First-principles data

## Cu2Al2TeSe3 (space group C2)
r2SCAN results
constant-volume specific heat capacity at 298 K: 0.338 J/(g K)